{"formula": "grain boundary diffusion of Ru along the Σ3(112)[1-10] symmetric tilt boundary of fcc Cu", "xc": "r2SCAN", "remark": "this method missed its lab check; may depend on the cell's width", "change in diffusion activation energy from bulk to boundary (direction of lowest activation energy) [eV]": -0.92, "ΔQ + E_seg for the direction of lowest activation energy, with ΔQ = Qgb − Q_bulk [eV]": -1.00}
{"formula": "tetragonal (P42/nmc) HfO2 with In on 6.25% of the cation sites and compensating vacancies on 1.56% of the O sites", "case": "clamped to the polar phase's (001) plane at 0% biaxial strain, in its own lowest orientation, one quasi-random Hf30In2O63 cell", "xc": "HSE06 on r²SCAN+rVV10 geometries", "remark": "not checked against measurements; the tetragonal cell is distorted, and is tetragonal only on average", "shift of the highest occupied level from its position in the polar Pca2_1 film, using anion alignment [eV]": -0.05, "anion-aligned conduction band edge, with the polar Pca21 film's conduction band edge as zero [eV]": 0.04}
{"formula": "NH3* decomposition to NH2* + H* over Rh(211) in the presence of coadsorbed ethylcyclopentadienyl (EtCp) at 1.7 nm⁻²", "case": "1.78 nm² cell", "xc": "rev-vdW-DF2", "remark": "this method missed its lab check on clean surfaces' barriers", "ETS − EIS, with the adsorbed reactant as initial state [eV]": 0.94, "reverse reaction barrier with respect to separately adsorbed products [eV]": 1.36}
{"formula": "gaseous MoSF4", "case": "name: tetrafluorosulfidomolybdenum", "xc": "binary-encounter-Bethe (BEB) theory on G0W0 levels//ωB97X-D3(BJ)", "remark": "not checked against measurements", "total ionisation cross section σ_ion for 15 eV electrons [Å²]": 0.544, "total ionisation cross section σ_ion for 20 eV electrons [Å²]": 2.64, "total ionisation cross section σ_ion for 30 eV electrons [Å²]": 6.40, "total ionisation cross section σ_ion for 50 eV electrons [Å²]": 10.1, "total ionisation cross section σ_ion for 70 eV electrons [Å²]": 11.4, "total ionisation cross section σ_ion for 100 eV electrons [Å²]": 11.9}
{"formula": "CH3C* → CH3* + C* step on the Si-terminated (210) surface of HfSi (axes b < c < a)", "xc": "optB88-vdW//rev-vdW-DF2", "remark": "not checked against measurements; the surface itself rearranges", "reaction energy relative to isolated adsorbed species, without coadsorbate interactions [eV]": 0.91}
{"formula": "AlH3(N(CH3)3) adsorbed on Al/Rh-terminated RhAl(110) precovered with 5.9 Cl per nm²", "case": "1.01 nm² cell", "xc": "optB88-vdW//rev-vdW-DF2", "remark": "the same calculation in rev-vdW-DF2 missed its lab check on clean surfaces; the layer rearranges into a higher form than its reference, and a lower one may exist", "E_ads (negative if bound) [eV]": -2.84}
{"formula": "2H-AlN", "case": "missing Al atom neighboring a Si-for-Al substitution, charge 0, spin 1, about C1 symmetry, nucleus: Al with 4 N at 1.87 to 1.89 Å, 3.79 Å from the atom with the most spin, mean of 2 alike", "xc": "PBEsol on HSE06 geometries", "remark": "the isotropic part lacks core polarization", "isotropic hyperfine parameter a for ²⁷Al [MHz]": -11.2, "²⁷Al anisotropic hyperfine constant b (A∥ = a + 2b) [MHz]": 0.46}
{"formula": "C-type Y2O3", "case": "Zr-for-Y substitution neighboring a F-for-O substitution, charge 0, on the Y site with 6 O at 2.25 to 2.33 Å", "xc": "r2SCAN", "remark": "such values missed their lab check, which had only other elements", "Y 3d initial-state CLS (binding-energy scale, perfect-crystal reference) of one atom at a distance of 2.8 Å from the defect centre [eV]": 0.33, "Y 3d initial-state CLS (binding-energy scale, perfect-crystal reference) of one atom at a distance of 2.9 Å from the defect centre [eV]": 0.34, "Y 3d initial-state CLS (binding-energy scale, perfect-crystal reference) of one atom at a distance of 3.3 Å from the defect centre [eV]": 0.20, "Y 3d initial-state CLS (binding-energy scale, perfect-crystal reference) of one atom at a distance of 4.9 Å from the defect centre [eV]": -0.22}
{"formula": "amorphous 5:1:6 indium-gallium-zinc oxide", "case": "Zn atom (bonded to 4 O; 3.77 Å from the defect) at an O vacancy holding one H (charge -1; as H on metal; the missing O was bonded to 2 In and 1 Ga; nearest metals Ga at 1.6 Å, In at 1.7 Å, In at 2.4 Å, Zn at 3.3 Å and Zn at 3.7 Å)", "xc": "r2SCAN", "remark": "not checked against measurements; a learned potential made the glass; it may ionize in a larger cell; metals trap two of the electrons, and in HSE06 such forms are almost never as stable as charge +1; without the cell's charged background, about 0.2 eV higher per unit of positive charge; with the core hole its sign may differ", "Zn 1s BE shift (initial state only) vs. mean Zn BE of the defect-free film [eV]": 0.27, "defect-induced initial-state shift in the Zn 1s binding energy of the same atom [eV]": -0.05}
{"formula": "IrSi", "sg": "Pnma", "case": "Ni on Si's site", "xc": "r2SCAN", "q_Bader(Ni) [e]": 0.28, "atomic magnetic moment of nickel [Bohr magnetons]": 1.01, "V_rel [Å3]": -0.1, "shortest nickel-iridium distance [Å]": 2.53, "shortest nickel-silicon distance [Å]": 2.56}
{"formula": "amorphous In-Ga-Zn oxide (In:Ga:Zn = 1:2:1)", "case": "O atom (bonded to 1 In and 2 Ga; to 1 In, 2 Ga and 1 Zn without the defect; 2.64 Å from the defect) at an O vacancy (charge +2; the missing O was bonded to 2 In, 1 Ga and 1 Zn; nearest metals In at 2.3 Å, In at 2.5 Å, Ga at 2.5 Å, Zn at 2.5 Å and In at 3.3 Å)", "xc": "r2SCAN", "remark": "such values missed their lab check; a learned potential made the glass", "¹⁷O QCC (C_Q) [MHz]": 4.30, "quadrupolar asymmetry parameter ηQ": 0.56}
{"formula": "amorphous Ta2O5 with 4.7 OH per nm²", "case": "C atom (in C7H12NOZr; bonded to H, 2 C and Zr; one of 5 alike) of the adsorbed product of the step O-Zr(C5H5)(NMe2)2* + H2O → O-Zr(C5H5)(NMe2)(OH)* + HNMe2 (earlier: ZrCp(NMe2)3 binds at O-H and loses NMe2 as HNMe2), coverage 0.79 per nm²", "xc": "r²SCAN ΔSCF on r²SCAN+rVV10 geometries", "remark": "its lab check passed, but had no case like this; one small patch, and a learned potential made the glass; the surface is metastable, as it has a lower form; the product may have lower forms", "C 1s BE (vs. E_vac of the adsorbate-free surface, one-point calibration to experiment) [eV]": 289.75}